Simulation summary

hybrid DFT (HSE06) predicts that Al on Si's site next to interstitial Cu in α-quartz SiO2 in P3221 (charge -1, spin 1/2, about C2 symmetry, nucleus: O with 2 Si at 1.62 Å, 4.59 Å from the atom with the most spin, mean of 2 alike) (remark: this charge is never the stable one) has a smallest-magnitude principal value of the ¹⁷O hyperfine tensor of -3.51 MHz, a principal component of A(¹⁷O) with the second-largest magnitude of -3.60 MHz, a principal component of A(¹⁷O) with the largest absolute value of -7.21 MHz and a core-polarization contribution to the ¹⁷O isotropic hyperfine coupling constant of 0.81 MHz.

hybrid DFT (HSE06) predicts that a complex of a Sn-on-Hf substitution and a missing O atom in monoclinic HfO₂ (charge +1, spin 1/2, on the O site with 3 Hf at a mean 2.08 Å, about C1 symmetry, nucleus: O with 2 Hf at 2.01 to 2.07 Å and 1 Sn at 2.17 Å, 2.17 Å from the atom with the most spin) (remark: this charge is never the stable one) has a smallest-magnitude principal value of the ¹⁷O hyperfine tensor of -40.1 MHz, a principal component of A(¹⁷O) with the second-largest magnitude of -40.5 MHz, a principal component of A(¹⁷O) with the largest absolute value of -94.5 MHz and a core-polarization contribution to the ¹⁷O isotropic hyperfine coupling constant of 14.8 MHz.

hybrid DFT (HSE06) predicts that a missing Al atom in θ-Al₂O₃ in C2/m (charge 0, spin 3/2, on the Al site with 4 O at a mean 1.77 Å, about C2 symmetry, nucleus: O with 3 Al at 1.80 to 1.93 Å, 3.06 Å from the atom with the most spin, mean of 2 alike) (remark: the ground state is unsure) has a smallest-magnitude principal value of the ¹⁷O hyperfine tensor of 9.46 MHz, a principal component of A(¹⁷O) with the second-largest magnitude of 9.89 MHz, a principal component of A(¹⁷O) with the largest absolute value of -70.1 MHz and a core-polarization contribution to the ¹⁷O isotropic hyperfine coupling constant of 22.5 MHz.